Crystal & Case & Method & Remark & Activation energy Ea with respect to the adsorbed reactant state [eV] & Relative TS energy (separated reactants = 0) [eV] & ΔE‡_rev [eV] \\
\hline
α-quartz SiO2(10-10) with a vicinal silanol density of 7.6 nm⁻² & etch step (*O)3Si(OH) + H2O(g) → (*O)2Si(OH)2 + *OH (H2O breaking the Si-O back bond, with a neighbouring group of the surface as the proton's relay), 1.31 nm² cell & HSE06-D3(BJ)//r2SCAN+rVV10 with a ωB97M-V cluster correction & r2SCAN+rVV10 missed its lab check on barriers & 2.70 & 2.08 & 0.65 \\